Q: What does HSE06 hybrid DFT give for a defect pair of Hf-site Sn and a Li interstitial defect in monoclinic HfO2 (P2_1/c, #14) (charge 0, spin 1/2, about C1 symmetry, nucleus: Hf with 7 O at 2.03 to 2.27 Å, 3.94 Å from the atom with the most spin) (remark: this charge is never the stable one)?
A: The integrated spin magnetization in the atom's Voronoi volume is 0.012 electrons and the integrated d spin density inside the atomic PAW sphere is 0.013 electrons.